Computed values

Crystal	Functional	Zn-S distance to the leaving ligand in the reactant [Å]	Total Wiberg-Mayer bond order to the leaving ligand	Relaxed force constant of the bond that breaks [N/m]	Bader charge on the leaving ligand in the reactant [e]	Electronic dissociation energy to unrelaxed fragments [kJ/mol]
gas-phase reaction ZnEt2(SMe2) → ZnEt2 + Me2S	PBE0-D3(BJ)	2.822	0.07	13	0.06	41
the gas-phase reaction ZnH(SH) → ZnH + SH	PBE0-D3(BJ)	2.155	0.49	213	-0.47	368